Calculated properties

compound; space group; system; method; remark; result; experimental value
HfB2O5; P21/c; neutral O vacancy, O-rich; r2SCAN; -; formation energy 6.51 eV; -
alpha-molybdenum disilicide; #139; (110)-oriented surface; RPBE; on (110), next to Mo and Si, at a higher saddle than the lowest, with the bond at 1.94 Å; transition-state energy E_TS for dissociative adsorption of N₂ with the RPBE functional 1.08 eV; -
NaSc₃(H₂PO₃)₆(HPO₃)₂; #2; -; G0W0@r2SCAN; -; "minimum vertical band gap from one-shot GW with spin-orbit coupling 9.19 eV; theoretical G₀W₀+SOC gap difference E_g(direct) − E_g(fundamental) 0.00 eV"; -
ScFe₃Si₂; #191; -; r2SCAN; -; enthalpy of formation -0.47 eV/atom; -
HfNi2Rh; P4/mmm; neutral Hf vacancy, Hf-rich; r2SCAN; -; formation energy 5.04 eV; -
NdAsTe; #62; -; r2SCAN+rVV10; 4f moments left out; net magnetization 0.00 μB per atom; -
lithium niobate-type magnesium metagermanate; -; -; r2SCAN; -; "ρ 5.09 g/cc; energy above the convex hull of competing phases 79 meV per atom; E_coh per atom 5.09 eV/atom"; MgGeO3 (ilmenite, R-3): density = 4.97 g/cm³
cinnabar (HgS); P3221; -; HSE06; -; theoretical smallest direct gap 2.26 eV; band gap = 2.1 eV (red HgS)
RuNbO₄; #109; element: Ru; PBEsol+U+V; -; "average Hubbard interaction ⟨U⟩ by the linear-response (LR) method 5.98 eV; average intersite interaction V with the ligands from linear-response theory 1.33 eV; d character of the VBM (PBEsol+U+V) 36 %"; -
yttrium gallium garnet (Y₃Ga₅O₁₂); -; (110)-oriented surface; r2SCAN; -; surface formation energy 1.98 J m⁻²; -
CdSiAsP; #24; (102)-oriented surface; r2SCAN+rVV10; -; E_vac − E_VBM 5.46 eV; -
V₂SiO₄; #227; -; r2SCAN; -; "maximum local magnetic moment 2.05 μB; spontaneous magnetization 0.00 T; E(lowest non-FM order) − E(FM) -448 meV per magnetic atom"; -
Ag₅Hg; #65; (151)-oriented surface; r2SCAN+rVV10; -; surface formation energy 1.16 J m⁻²; -
copper selenophosphate; #121; -; r2SCAN; -; "modulus of rigidity 30 GPa; E 79 GPa"; -
Mg₂AsN₃; #44; -; HSE06; -; theoretical smallest direct gap 2.65 eV; -
Tl₂PbCr₂O₈; #166; (0001)-oriented surface; HSE06, as a correction to r2SCAN+rVV10; the crystal distorts in a learned potential; "HSE06 ionization potential 6.28 eV; depth of the HSE06 conduction band minimum below the vacuum level 3.34 eV"; -